Computed values

[MS-B86bl] ZrZn2Ge2 in Cmcm, no. 63, (001)-oriented surface, 7.6 Å thick film: density of states within about 0.2 eV of the Fermi level = 0.429 states/eV per atom
[PBEsol+SOC] rock-salt chromium(III) nitride (remark: not the ground state): magnetic moment = 0.93 μB/atom
[r²SCAN] ZnCaO2 in P3_121, no. 152: formation energy = -2.33 eV/atom
[SCAN0] Rb2NaAlH6 in Fm-3m, neutral H interstitial, 40-atom cell: calculated widest gap near the Fermi level = 2.061 eV, calculated gap between filled and empty levels = 1.705 eV, net spin moment of the cell = 1 μB, largest spin moment on one atom = 0.107 μB
[r²SCAN] MgInSnBi in P4mm, (110) surface, 7.3 Å film: work function = 4.11 eV
[HSE06] Y3Ru2In in P4/mmm, Zn substituting for In, 1 in 4: density of states within about 0.4 eV of the Fermi level = 0.440 states/eV per atom
[PBEsol] PtV7 in I4/mmm, no. 139, W on the vanadium site (next to 4 Pt and 10 V), substitution level 1/28: substitution energy = 0.15 eV
[DD-r2SCANH] ordered Cs0.5Rb0.5ZnP in P-3m1, no. 164, K on the Cs site, substitution level 1/4: calculated widest gap near the Fermi level = 1.369 eV, calculated gap between filled and empty levels = 1.369 eV